Simulation summary

non-crystalline InGaZnO₄, Ga atom (bonded to 5 O at 1.86 to 2.11 Å), melt-quench model no. 1, without defects by LAK on r2SCAN geometries (remark: such values missed their lab check; a learned potential made the glass) -> ⁷¹Ga quadrupole coupling C_Q (eQV_zz/h) -26.8 MHz